| compound | space group | case | functional | remark | theoretical band gap [eV] |
|---|---|---|---|---|---|
| BaMgAu | #129 | (101) slab, 15.9 Å thick layer | WC | - | 0.00 |
| Fe2Co3Ni4 | C2/m | (100) surface, 10.0 Å film | PBEsol | - | 0.00 |
| Rb$_{2}$K$_{2}$BeAs$_{2}$ | - | (11$\bar{2}$0) slab, approximately 8 Å thick, indexed in the ordered unit cell, with Fe on the outermost Be sites | PBEsol | - | 0.20 |
| Cd2Zn4SSe5 | Cm | - | r2SCAN | - | 1.50 |
| CaRuO$_{3}$ | - | (001) slab, roughly 8 angstroms thick | optPBE-vdW | doubtful | 0.00 |
| Zr$_{4}$Au$_{4}$AlGa$_{3}$ | #215 | - | r2SCAN0 | - | 1.70 |
| CaPd$_{2}$Sn | #33 | - | HSE06 | - | 0.00 |
| SrPdAgSi2 | I-4m2 | (100) surface, 4.3 Å film | HSE06 | - | 0.00 |
| Ni$_{3}$AgCu$_{2}$Sn$_{2}$ | #6 | - | HSE06 | - | 0.00 |
| HfTiNbPd | #99 | (110) slab, 9.2 Å thick layer | HSE06 | - | 0.00 |
| Sr$_{2}$Ir$_{2}$GaSi | #99 | - | HSE06 | - | 0.00 |
| NiAl$_{6}$ | #148 | - | HSE06 | - | 0.00 |